crystal	system	theory	remark	bulk-to-segregation-site energy difference for the solute, substitutional in bulk CuAl2 as reference (negative = exothermic segregation) [eV]
Al at the Cu site of the metastable Σ5 (310)[001] symmetric tilt boundary in θ-phase CuAl2	distance to GB plane 3.0 Å, Cu substituted, Γ = 1/0.91 nm⁻² (antisite atoms)	r2SCAN	not checked against measurements	-0.04